At the r2SCAN meta-GGA level, TlAlPAs in P-4m2 shows a CBM effective mass of 0.06 m_0.
At the DFT-LDA level, K3Ag3P2 in R-3m shows a CBM effective mass of 0.23 m_0.
According to HSE06 hybrid DFT, Al4NP3 in P3m1 has a CBM effective mass of 0.22 m_0.
At the r2SCAN meta-GGA level, Cs2Li3AgCl4I2 in P1 shows a CBM effective mass of 0.48 m_0.
At the DFT (PBEsol) level, Ga2Se2S in Cm shows a CBM effective mass of 0.22 m_0.
According to DFT (PBEsol), Ca2AuO2Br in R-3m has a CBM effective mass of 0.54 m_0.
At the EV93 level, Cs2HgBr3Cl in Cm shows a CBM effective mass of 0.44 m_0.
According to optB88-vdW, As2TeSeCl2 in P-1 has a CBM effective mass of 0.52 m_0.
According to HSE06 hybrid DFT, CaMgZnWO6 in R3 has a CBM effective mass of 1.91 m_0.
According to TASK, ordered GeS0.75Te0.25 in C2/m has a CBM effective mass of 0.08 m_0.
At the r2SCAN meta-GGA level, In2S2Se in Immm shows a CBM effective mass of 0.78 m_0.
At the r2SCAN meta-GGA level, Ga5P3Se3 in Pmm2 shows a CBM effective mass of 0.22 m_0.
According to BEEF-vdW, Pb2P2Te5 in P-3m1 (remark: doubtful: the gap is so narrow that the bands may be inverted) has a CBM effective mass of 0.10 m_0.
According to vdW-DF2, HgInCl in F-43m has a CBM effective mass of 0.77 m_0.
At the MS0 level, Ba2CaMg6Sb6 in P-31m shows a CBM effective mass of 0.33 m_0.
According to rev-vdW-DF2, Pb3CdSnTe5 in R3m has a CBM effective mass of 0.12 m_0.